Simulation summary

compound	functional	remark	result
the reaction Ta(CO)4* → Ta(CO)3* + CO* on N-terminated ε-TaN(10-11)	r²SCAN+rVV10//rev-vdW-DF2	the same calculation in rev-vdW-DF2 missed its lab check	forward barrier E_a,fwd, referenced to the adsorbed reactant 0.40 eV
the reaction CH3OH* → CH2OH* + H* on Rh(111)	rev-vdW-DF2	this method missed its lab check	forward barrier E_a,fwd, referenced to the adsorbed reactant 0.68 eV; E_a,app (from the gas-phase reactant) 0.02 eV
RhCl₃(ads) → RhCl₂(ads) + Cl(ads) on RhAl(110) with mixed Al/Rh termination	r²SCAN+rVV10//rev-vdW-DF2	the same calculation in rev-vdW-DF2 missed its lab check; it probably has a faster way to split	forward barrier E_a,fwd, referenced to the adsorbed reactant 0.24 eV; E_a,app (from the gas-phase reactant) -4.73 eV
decomposition of adsorbed CHCHCHCHC to adsorbed CHCHCH and adsorbed CHC on Al/Ni-terminated NiAl(110)	RPBE//rev-vdW-DF2	-	forward barrier E_a,fwd, referenced to the adsorbed reactant 1.55 eV
formation of cyclo[CH₂CH₂CHCHCH]* and H* from cyclo[CH₂CH₂CH₂CHCH]* on the Ir(211) facet	r²SCAN+rVV10//rev-vdW-DF2	the same calculation in rev-vdW-DF2 missed its lab check	forward barrier E_a,fwd, referenced to the adsorbed reactant 0.23 eV; E_a,app (from the gas-phase reactant) -2.35 eV
reaction Mo(N(CH3)2)2(NH2)* → Mo(N(CH3)2)2(NH)* + H* on Mo/N-terminated β-Mo2N(001)	rev-vdW-DF2	this method missed its lab check	forward barrier E_a,fwd, referenced to the adsorbed reactant 1.10 eV
*CH₃CH₂CH₂C → *CH₃CH₂CHC + *H on Mo₃Si(110) (Si-terminated)	rev-vdW-DF2	this method missed its lab check	forward barrier E_a,fwd, referenced to the adsorbed reactant 0.46 eV
surface reaction CH₂CH* → C₂H₂* + H* on the Al-terminated γ-TiAl(110) surface	RPBE//rev-vdW-DF2	-	forward barrier E_a,fwd, referenced to the adsorbed reactant 0.55 eV